Simulation summary

At the GGA-PBEsol level, SrPdO3 in P63mc (remark: without LO-TO splitting) shows a highest-frequency Γ mode without LO–TO splitting of 627 cm^-1.
According to GGA-PBEsol, rhombohedral La2RuSe in R-3m (remark: without LO-TO splitting) has a highest-frequency Γ mode without LO–TO splitting of 151 cm^-1.
At the GGA-PBEsol level, trigonal BaCaSi4 in P-3m1 (remark: without LO-TO splitting) shows a highest-frequency Γ mode without LO–TO splitting of 429 cm^-1.
At the MEAM (force field) level, Pt3Al in Pm-3m (-2.4% biaxial strain in the (001) plane) (remark: without LO-TO splitting) shows a highest-frequency Γ mode without LO–TO splitting of 384 cm^-1.